Computed values

crystal  space group  functional  formation energy per atom [eV/atom]  measured
Tm3NiGe4  R3  DFT-PBE  -0.7  -
K2TiO3  Cmc21  DFT-r2SCAN  -2.6  K2TiO3 (Cmcm): formation enthalpy = -1610 kJ/mol
Hf$_3$Ni$_2$IrH$_3$  P$\bar{1}$  DFT-r2SCAN  -0.5  -
LiMoO2  P21/m  DFT-r2SCAN  -2.1  -
Si$_3$H$_8$O(OH)$_2$  P1  r2SCAN+D4  -0.7  -
RbNaHfO3  Cmcm  r2SCANh  -2.5  -
Rb$_2$FeVO$_5$  P2$_1$  DFT-r2SCAN  -2.2  -
VMnB4  P6/mmm  DFT-r2SCAN  -0.5  -
Mn2Ag  I4/mmm  DFT-r2SCAN  0.0  -
K7NaSi8  Pa-3  DFT-r2SCAN  -0.1  -
ordered K$_{0.5}$Li$_{0.5}$OsO$_3$  C2/m  DFT-r2SCAN  -1.5  -
ThOs  Cmcm  DFT-PBE  -0.3  -
ordered Na$_{0.5}$Li$_{0.5}$SbO$_2$  P$\bar{1}$  DFT-r2SCAN  -1.7  -
ordered CuIn$_{0.5}$Ga$_{0.5}$Te$_2$  I$\bar{4}$  DFT-r2SCAN  -0.4  -
CsRuO3  P63/mmc  DFT-HSE06  -1.2  -
CsNaCd$_2$S$_3$  R3m  DFT-HSE06  -0.9  -
U$_4$FeSi$_3$  I4/mcm  DFT-r2SCAN  -0.1  -
Au$_3$BO$_3$  R$\bar{3}$c  DFT-r2SCAN  -0.8  -
TbPt2Ge  Pnma  DFT-PBE  -1.0  -
Sr$_3$Fe$_2$O$_5$Cl$_2$  I4/mmm  r2SCAN+U  -2.6  -
YCrCl$_6$  R3  r2SCAN+rVV10  -2.1  -
Th$_4$Pa$_3$Tc$_3$  P6$_3$mc  DFT-r2SCAN  -0.2  -
Hg$_5$O$_2$I$_2$  P$\bar{1}$  r2SCAN+D4  -0.3  -
kotoite-type Mn$_3$(BO$_3$)$_2$  -  r2SCAN+U  -2.4  -